Computed values

When cubic Na2CrO4 (sodium chromate) (#227) (element: Na, temperature: 800, vacancies: 2) is calculated with PET-MAD, by classical dynamics, the base-10 logarithm of the sodium tracer diffusivity D* (or its upper bound) at 800 K and 2% vacancies on the Na sublattice, by MD using a universal MLIP is -6.23 cm²/s, the log₁₀ of the MD-simulated 800 K Na ionic conductivity σ (Na vacancy fraction 2%, universal MLIP, may be an upper limit) is -1.42 S/cm and the Na diffusion activation energy Ea (2% of Na sites vacant, MD with a universal MLIP) is 0.49 eV.